When Rb2PbS2 (rubidium lead sulfide) (P21/c) is calculated with r2SCAN+rVV10, the calculated band gap is 1.85 eV.